compound	space group	method	remark	theoretical band gap [eV]
monoclinic SrAl₂SiN₄	Pc	hybrid DFT (HSE06)	-	2.96
tetragonal BaTaPN₄	I4̄	DFT (r2SCAN)	-	2.95
tetragonal HfTiAs	I4/mmm	DFT (r2SCAN)	-	0.00
tetragonal Cs₂NbOF₅	I4mm	DD-r2SCANH with spin-orbit coupling	-	9.26
simple cubic BaBiO₃	-	hybrid DFT (HSE06)	-	0.00
orthorhombic Y₂ZnTiO₆	Pmmn	r2SCAN+U	-	3.70
monoclinic Na₉Sm₆NbO₁₆	P2	hybrid DFT (HSE06)	4f levels left out	4.55
trigonal KScP₂O₇	P312	DD-r2SCANH	-	9.71